Formula  Space group  Method  Remark  Excess enthalpy over a mechanical mixture of P4/nmm WO₃ and P4/nmm WS₃ [meV atom⁻¹]
W₂SO₅  #99  DFT-HSE06  doubtful: the cell and its end members may not have kept one structure  9.751